Computed values

Formula	System	Functional	Remark	Emission bandwidth at 0 K for hole capture by a center of charge -2 [eV]
monoclinic HfO$_{2}$	oxygen vacancy neighboring substitutional aluminum on the hafnium site (V$_{O}$–Al$_{Hf}$), on the O site with 4 Hf neighbours at a mean 2.20 Å, net spin 0 μB at charge -1 and 1 μB at charge -2	r2SCAN	the pair isn't bound at some charges; one charge would lose its carrier to a band; the host also self-traps holes; such values missed their lab check	0.47